First-principles data

interstitial O near the interface of amorphous HfO2 on amorphous SiO2, 2.2 Å into the amorphous SiO2 from interface 2, bonded to 1 O + 1 Si at charge 0, bonded to 1 Hf + 1 Si at charge -2; r2SCAN (remark: one site in one model; a metastable level in HSE06; includes a wider rearrangement of the stack; the defect moves or rebonds away from this site; not converged with the cell's size; the same calculation in HSE06 missed its lab check); transition level above valence band of amorphous HfO2 (0/-1) 0.78 eV; transition level above valence band of amorphous HfO2 (-1/-2) 0.48 eV
interstitial H near the interface of amorphous HfO2 on amorphous Al2O3, 0.3 Å into the amorphous Al2O3 from interface 2, bonded to 1 O at charge +1, bonded to 2 Hf at charge -1; HISS (remark: one site in one model; not converged with the cell's size; its depth differs with its charge; the same calculation in HSE06 missed its lab check); transition level above valence band of amorphous HfO2 (+1/-1) 3.80 eV